Computed values

formula, symmetry, case, theory, result
Zn3CdSeSTe2, Cm, -, PET-OMAD-S (machine-learned potential), bulk elastic modulus 54 GPa
zinc blende AlP, -, "(110)-oriented surface, 17.4 Å slab", PW91, ionisation energy 5.78 eV